DFT results

Q: What does PW91 give for silicon disulfide(001) surface (space group No. 205) (film 5.7 angstroms in thickness) (remark: doubtful: the cells may differ in a second way, such as a distortion that only some of them made, so their differences needn't come from the stated change)?
A: The ionisation energy is 6.26 eV.

Q: What does r²SCAN give for a film with its surfaces parallel to the (001) planes of lead sulfide (approximately 15 Å thick, with Sn on the outermost Pb sites)?
A: The ionisation energy is 4.59 eV.

Q: What does PBE+D3(BJ) give for a sheet of BiSbTe3?
A: The ionisation energy is 5.11 eV.

Q: What does r²SCAN give for the (001) surface of cotunnite HfO2 (space group Pnma) (9.8 Å film)?
A: The ionisation energy is 7.89 eV.

Q: What does MS2 give for ordered Ge0.5Si0.5O2(010) surface (space group No. 65) (film 9.2 angstroms in thickness)?
A: The ionisation energy is 7.74 eV.

Q: What does LDA give for ordered Mg0.6Zn0.4O(100) surface (space group No. 12) (film 17.1 angstroms in thickness)?
A: The ionisation energy is 4.31 eV.

Task: estimate the revPBE+D3 result for wurtzite zinc sulfide(10-10) surface (film 6.5 angstroms in thickness).
Answer: ionisation energy 5.88 eV
When ZnS (phase not stated) is measured, the ionisation energy is 7.5 eV (photothreshold).

Task: estimate the HSE06@PBE result for Ba2PCl(11-20) surface (space group No. 166) (film 9.2 angstroms in thickness).
Answer: ionisation energy 3.43 eV

Q: What does r²SCAN give for a nanosheet of ordered Hf0.5Ti0.5Se2 (space group No. 12) (2-layer slab)?
A: The ionisation energy is 5.57 eV.

Q: What does HSE06@PBE give for w-boron nitride(10-10) surface (space group No. 186) (film 15.5 angstroms in thickness)?
A: The ionisation energy is 7.29 eV.

Task: estimate the PBE0@PBE result for SnPb2S2Se(010) surface (space group No. 8) (film 4.3 angstroms in thickness).
Answer: ionisation energy 5.48 eV

Task: estimate the r²SCAN result for zinc oxide(110) surface (space group No. 136) (film 5.9 angstroms in thickness).
Answer: ionisation energy 6.54 eV
Experimentally, ZnO (P63mc) has an ionisation energy of 7.82 eV (photoemission threshold).